Calculated properties

compound; symmetry; theory; remark; mixing enthalpy with respect to Cm In6As5P and Cm Al6As5P [meV per atom]
Al5InAs5P; Cm; MS2; doubtful: it includes the strain energy of another functional's geometry; 6.154
Al2In4As5P; P1; PBEsol+D3; doubtful: it includes the strain energy of another functional's geometry; -0.292